Calculated properties

* Mn3N (P6322), (10-11) surface plane: r2SCAN meta-GGA surface energy σ 1.65 J m-2
* FeTeSe (Pmn21), (0 0 1) surface plane, treated as non-magnetic: r2SCAN+rVV10 (remark: may be polar) surface energy σ 1.12 J m-2
* Zr(SeO3)2 (Pa-3), (1 0 0) surface plane: r2SCAN+rVV10 surface energy σ 0.44 J m-2
* BeSiB2P4 (I-4), (211) surface: r2SCAN meta-GGA surface energy σ 1.51 J m-2
* Y3CS (C2): DFT (PBEsol) total magnetic moment per atom 0.00 μ_B/atom
* HgZn3BeSe5 (P1): a fit to the RPA's screening (on r2SCAN's bands) screening parameter 1.22 Å⁻¹
* Cu2ZrTe2Se (C2/m): HSE06 with spin-orbit coupling where it matters, over all directions average electron effective mass 0.77 m0
* Ag2S (Pn-3m): the Bethe-Salpeter equation (on r2SCAN's bands) lowest singlet exciton binding energy from the Bethe–Salpeter equation 0.131 eV, singlet–triplet energy gap ΔE_ST 16.5 meV, offset above S_1 of the lowest singlet exciton that is not optically dark 131 meV